Computed values

* Be1 Bi2 Ge1 in P3m1, #156: PBE+D3(BJ) (remark: doubtful: it includes the strain energy of another functional's geometry) ΔE_f 0.32 eV/atom